First-principles data

At the r²SCAN level, Na4CaP2 (space group R-3m) shows a distance to the next valence band of 0.06 eV.
According to r²SCAN+rVV10, monoclinic C$_{4}$H$_{4}$N$_{4}$O (space group P2$_{1}$/c) has a distance to the next valence band of 0.00 eV.
According to r²SCAN+rVV10, rhombohedral TlAsTe$_{2}$ (space group R3m) has a distance to the next valence band of 0.23 eV.
According to r²SCAN, tetragonal BaMgO$_{2}$ (barium magnesium oxide) (space group P4/nmm) has a distance to the next valence band of 0.00 eV.
At the r²SCAN+rVV10 level, rhombohedral KGeSb (space group R3m) shows a distance to the next valence band of 0.47 eV.
At the r²SCAN+rVV10 level, trigonal SbPoBr (space group P3m1) shows a distance to the next valence band of 1.07 eV.
At the r²SCAN+rVV10 level, monoclinic CsKGeTeS$_{2}$ (space group C2/m) shows a distance to the next valence band of 0.19 eV.
At the r²SCAN+rVV10 level, triclinic NaSmCl$_{4}$ (sodium samarium chloride) (space group P$\bar{1}$) shows a distance to the next valence band of 0.00 eV.
According to r²SCAN, cubic Li-Nb-Co-Ga compound LiNbCoGa (space group F$\bar{4}$3m) has a distance to the next valence band of 1.24 eV.
According to r²SCAN+rVV10, hexagonal LiBaP (lithium barium phosphide) (space group P$\bar{6}$m2) has a distance to the next valence band of 0.42 eV.
At the r²SCAN+rVV10 level, monoclinic K$_{2}$NdPmTe$_{4}$ (potassium neodymium promethium telluride) (space group P2/m) shows a distance to the next valence band of 0.00 eV.
At the r²SCAN+rVV10 level, rhombohedral Ac$_{2}$SnAt$_{2}$ (space group R$\bar{3}$m) shows a distance to the next valence band of 0.00 eV.